Simulation summary

crystal  symmetry  case  functional  remark  net magnetic moment [μB/atom]
Co₆Ge₂Si  P6̄2m  -  HSE06  doubtful: the cell isn't fully relaxed  1.05
Hf₃V₂S₁₀  C2/m  ultrathin sheet, 1 layer  rVV10  -  0.14
ZnVO3  P-1  (001) surface, 5.0 Å film  MS1  -  0.20
(110)-oriented Co₂GaGe surface  Fm3̄m  8.1 Å film  PBEsol  -  0.00
Fe6CoNi5Pt2  Amm2  -  EV93  -  1.58
VNi2Al  P4/mmm  (110) surface, 3.7 Å film  HSE06  -  0.57
(110)-oriented CoNi₂B surface  Cmcm  10.3 Å film  HSE06  -  0.58
(100)-oriented CaNi₂O₅ surface  Pmmn  7.2 Å film  r²SCAN+rVV10  -  0.25